Simulation summary

According to PBEsol, the (0001) surface of WRh3 (P63/mmc) (10.8 Å film) has a calculated band gap of 0.00 eV.

At the r2SCAN level, BaLi2GeS4(100) (No. 121) (13.4 Å slab) shows a mean distance to the nearest neighbour of 2.397 Å, a distance between the film's outermost nuclei of 12.67 Å and a shortest distance between two atoms of 2.191 Å.

According to LDA, RhAl3(110) (No. 123) (8.0 Å slab) has a calculated band gap of 0.00 eV.

According to PET-OMAD-S (machine-learned potential), Ta2Si(101) (No. 140) (3.9 Å slab) has a surface energy of 2.64 J/m2.

At the MACE-MPA-0 (machine-learned potential) level, the (110) surface of galena (PbS) (12.5 Å slab) shows a surface energy of 0.24 J/m2.

According to MACE-MPA-0 (machine-learned potential), bcc Hg(001) (7.6 Å slab) has a surface energy of 0.09 J/m2.

At the vdW-DF level, AuAg(11-20) (No. 166) (8.6 Å slab) shows a density of states within about 0.2 eV of the Fermi level of 0.284 states/eV per atom.

At the r2SCAN level, a nanosheet of TiSn2S6 (No. 12) (1 ML) shows an electron affinity of 5.83 eV.

According to PBEsol, the (11-20) surface of MgZn2S3 (P3m1) (7.7 Å film) has a surface energy of 0.54 J/m2.

According to PBE, Cl substituting for S in CoSbS (P213) (1 in 16) has a calculated widest gap near the Fermi level of 0.494 eV and a calculated gap between filled and empty levels of 0.000 eV. When CoSbS (Pbca) is measured, the band gap is 0.69 eV (undoped, from high-temperature resistivity, Arrhenius fit of resistivity).

According to LDA, the (001) surface of Co2NiSi6 (Immm) (16.8 Å film) has a mean distance to the nearest neighbour of 2.280 Å, a distance between the film's outermost nuclei of 15.04 Å and a shortest distance between two atoms of 2.243 Å.

At the SevenNet-l3i5 (machine-learned potential) level, As substituting for O (site 3 of 5) in ordered Mg0.4Zn0.6O (No. 160) (site fraction 1/20) shows a substitution energy of 4.85 eV.